Calculated properties

Task: estimate the r2SCAN+rVV10 result for orthorhombic TlGdZnSe3 (Cmcm).
Answer: modulus of the Gd atomic spin moment with SO coupling 6.96 μB